When tetragonal ErIn5Rh [P4/mmm] is calculated with MS1 (remark: doubtful: it includes the strain energy of another functional's geometry), the energy of formation is -0.50 eV per atom.
When tetragonal CoInMgPt [P4/mmm] is calculated with SevenNet-0 (machine-learned potential), the energy of formation is -0.30 eV per atom.
We ran LDA on hexagonal Al2Ga6Sc [P6/mmm] and found that its energy of formation is -0.12 eV per atom.
When monoclinic Rb2Te5 [C2/m] is calculated with r²SCAN, the energy of formation is -0.65 eV per atom.
When rhombohedral BaF6Si [R-3] is calculated with LDA, the energy of formation is -3.76 eV per atom. In the lab, BaF6Si (R-3m) shows a formation enthalpy of -2952 kJ/mol.
When TaRuCoCu [Pmmm] is calculated with HSE (remark: doubtful: it includes the strain energy of another functional's geometry), the energy of formation is -0.15 eV per atom.
When orthorhombic ordered Mg0.5Zn0.5Al2O4 [Amm2] is calculated with MACE-MPA-0+D3(BJ) (machine-learned potential), the energy of formation is -2.91 eV per atom.
We ran r2SCAN+rVV10 on Pt4S5Te3 [Pm] (remark: doubtful: it includes the strain energy of another functional's geometry) and found that its energy of formation is -0.44 eV per atom.
We ran RPA@r2SCAN on TiPdNiGa [F-43m] and found that its energy of formation is -0.60 eV per atom.
When tetragonal ordered InP0.4As0.6 [I-4m2] is calculated with HSE, the energy of formation is -0.35 eV per atom.
When orthorhombic PbS4TeZn4 [Imm2] is calculated with LDA (remark: doubtful: it includes the strain energy of another functional's geometry), the energy of formation is -0.60 eV per atom.
We ran r²SCAN on hexagonal CuHf6Te2 [P-62m] and found that its energy of formation is -0.42 eV per atom.
When hexagonal NbO [P-6m2] is calculated with optB86b-vdW (remark: doubtful: it includes the strain energy of another functional's geometry), the energy of formation is -1.71 eV per atom. Experimentally, NbO (Pm-3m) has a formation enthalpy of -420 kJ/mol (298 K).
When tetragonal Co4CuMo [I422] is calculated with LDA (remark: doubtful: it includes the strain energy of another functional's geometry), the energy of formation is 0.54 eV per atom.
We ran PET-MAD-S 1.6 (machine-learned potential) on trigonal ordered W0.5Mo0.5STe [P-3m1] (remark: doubtful: it includes the strain energy of another functional's geometry) and found that its energy of formation is -0.54 eV per atom.
We ran GGA-PBEsol on tetragonal Cu4HfSc5 [P4/mmm] and found that its energy of formation is -0.20 eV per atom.